[MACE-MPA-0+D3(BJ) (machine-learned potential)] HgCd5Se4Te2 (P3m1), under uniaxial strain of +4.5% in the [11-20] direction, other dimensions fixed: strain energy = 11.08 meV atom⁻¹, tension-positive uniaxial stress = 2.462 GPa
[r²SCAN+D4] Hg4MgSTe4 (I-4m2), (001) in-plane biaxial strain of +1.5%, no out-of-plane cell relaxation: strain energy = 4.193 meV atom⁻¹, average in-plane stress (tensile positive) = 1.325 GPa
[PBEsol] SrRaBr4 (R-3m), under biaxial strain of +1% in the (0001) plane: strain energy = 0.727 meV atom⁻¹, average in-plane stress (tensile positive) = 0.325 GPa
[SOGGA] HgSrSi (P6_3/mmc), +1.6% uniaxial strain parallel to [0001]: strain energy = 1.084 meV atom⁻¹
[rigid-ion Morse (force field)] CaAl2O4 (P21/m), +1.6% biaxial strain in the (001) plane, other dimensions held: strain energy = 7.155 meV atom⁻¹, average in-plane stress (tensile positive) = 6.740 GPa
[AM05] chalcopyrite ZnSiP2 (I-42d), -3% uniaxial strain along [110], other dimensions held: strain energy = 9.794 meV atom⁻¹, tension-positive uniaxial stress = -5.561 GPa
[r²SCAN+rVV10] YK2O6I (Fm-3m), under biaxial strain of +3% in the (001) plane: strain energy = 20.88 meV atom⁻¹, average in-plane stress (tensile positive) = 7.983 GPa
[r²SCAN] Li3PTeSe3 (Cm), under biaxial strain of +1.5% in the (100) plane: strain energy = 1.793 meV atom⁻¹, average in-plane stress (tensile positive) = 0.763 GPa
[MACE-MPA-0 (machine-learned potential)] SiGe3 (R3m), under biaxial strain of +3% in the (0001) plane: strain energy = 19.37 meV atom⁻¹, average in-plane stress (tensile positive) = 4.307 GPa
[PBEsol] Mg2BaSeS2 (Immm), +3% uniaxial strain parallel to [001]: strain energy = 5.254 meV atom⁻¹, tension-positive uniaxial stress = 2.330 GPa
[r²SCAN] Li4Cl3Br (Pm-3m), under biaxial strain of -1.2% in the (001) plane: strain energy = 1.034 meV atom⁻¹, average in-plane stress (tensile positive) = -0.805 GPa
[r²SCAN] CdZn3O2S2 (C2), under biaxial strain of +3% in the (001) plane: strain energy = 9.969 meV atom⁻¹, average in-plane stress (tensile positive) = 3.248 GPa
[PET-MAD-S 1.6 (machine-learned potential)] Mg2AsP7 (P1), (001) in-plane biaxial strain of +2%, no out-of-plane cell relaxation: strain energy = 6.301 meV atom⁻¹, average in-plane stress (tensile positive) = 2.409 GPa
[rVV10] solid hydrogen peroxide (HO) (P41212), +0.8% biaxial strain in the (110) plane: strain energy = 0.153 meV atom⁻¹, average in-plane stress (tensile positive) = 0.394 GPa
[PET-OMAD-S+D3(BJ) (machine-learned potential)] SnHfS4 (P-3m1), under biaxial strain of +1.5% in the (0001) plane: strain energy = 4.514 meV atom⁻¹, average in-plane stress (tensile positive) = 2.301 GPa
[r²SCAN+SOC] Cu5Ag (P4/mmm), -0.75% uniaxial strain parallel to [110] (remark: doubtful: the k-mesh, or the interpolation on it, may be too coarse): strain energy = 0.256 meV atom⁻¹, tension-positive uniaxial stress = -0.641 GPa
[PET-MAD-S 1.6 (machine-learned potential)] Al3As2Sb (P3m1), under biaxial strain of -1% in the (0001) plane: strain energy = 2.108 meV atom⁻¹, average in-plane stress (tensile positive) = -1.366 GPa
[MACE-MPA-0 (machine-learned potential)] ThCr2Si2-type Co2SrSi2 (I4/mmm), under biaxial strain of -0.5% in the (001) plane: strain energy = 0.305 meV atom⁻¹, average in-plane stress (tensile positive) = -0.553 GPa
[PET-OMAD-S (machine-learned potential)] CuGeSbTe (R3m), [0001]–[11-20] shear strain: +2.4%: strain energy = 0.937 meV atom⁻¹, shear stress σs = 0.456 GPa
[PBEsol] Sr2TaNbO7 (Cm), -3% biaxial strain in the (001) plane: strain energy = 9.966 meV atom⁻¹, average in-plane stress (tensile positive) = -3.092 GPa
[Stillinger-Weber (force field)] Zn4CdSe4Te (R3m), under biaxial strain of +0.8% in the (11-20) plane: strain energy = 1.118 meV atom⁻¹, average in-plane stress (tensile positive) = 0.900 GPa
[r²SCAN] AlB2P2As (I-4m2), under biaxial strain of +2% in the (001) plane: strain energy = 9.011 meV atom⁻¹, average in-plane stress (tensile positive) = 4.693 GPa
[PBEsol] TiAgCuFr2S4 (C222), -1% uniaxial strain parallel to [010]: strain energy = 0.312 meV atom⁻¹, tension-positive uniaxial stress = -0.409 GPa
[GFN1-xTB (tight binding)] 4H-SiC (P6_3mc), under biaxial strain of -0.5% in the (10-10) plane: strain energy = 0.812 meV atom⁻¹, average in-plane stress (tensile positive) = -2.305 GPa